| Compound | Symmetry | Case | Method | Remark | Pt-Si bond length (most elongated bond of this type) under a tensile strain of 0% [angstrom] | Pt-Si bond length (most elongated bond of this type) under a tensile strain of 1% [angstrom] | Pt-Si bond length (most elongated bond of this type) under a tensile strain of 2.5% [angstrom] | Pt-Si bond length (most elongated bond of this type) under a tensile strain of 5% [angstrom] | Pt-Si bond length (most elongated bond of this type) under a tensile strain of 7.5% [angstrom] | Pt-Si bond length (most elongated bond of this type) under a tensile strain of 10% [angstrom] |
|---|---|---|---|---|---|---|---|---|---|---|
| PtSi | Pnma | MnP-type structure, axes b < a < c, in tension along [010], other stresses relaxed | DFT-r2SCAN | in r2SCAN the structure is unstable, or nearly so, even before it's strained | 2.665 | 2.672 | 2.686 | 2.713 | 2.748 | 2.790 |